First-principles data

r2SCAN+rVV10 gives a bilayer of GaSe-type Ga2SSe (S-Ga-Ga-Se from the bottom) on HfS2 with its upper layer shifted 5/6 of the cell's long diagonal from AbC CaaC stacking (notation read upward, anions as capital letters, coherently strained to a shared lattice, AbC-AbbA at 1/3) (remark: not checked against measurements) an energy relative to AbC AbbA stacking of 46.19 meV per unit cell, an interlayer separation measured between the facing planes of atoms of 3.459 Å and an electrostatic potential difference (vacuum above minus vacuum below) of 276.3 mV.